DFT results

- Cd8S5Se2Te in No. 156: HSE theoretical band gap 0.61 eV
- C14H24N2NiO15P4 in No. 15, +2% (001) biaxial strain: r2SCAN+rVV10 longest N bond length in the first coordination shell 1.349 Å
- VNb2TaN4 in No. 25, +1% (001) biaxial strain: r²SCAN longest V bond length in the first coordination shell 2.170 Å, relative change in the (001) interplanar spacing -0.585 %
- Ga5AlFe10 in No. 71: PET-OMat-S (machine-learned potential) average volume per atom 12.5 Å3/atom